Calculated properties

crystal & case & theory & remark & distance from Ru to its nearest atom [Å] \\
\hline
an extra Ru atom in amorphous TiSi2O6 & charge +2, mean over cells' lowest sites & r2SCAN & this method missed its lab check; a learned potential made the glass & 1.96 \\